Calculated properties

* TaNi₆Tl [P4/mmm, no. 123]: r2SCAN+rVV10 density of states N(E) averaged over approximately E_F ± 0.2 eV 0.195 states/eV per atom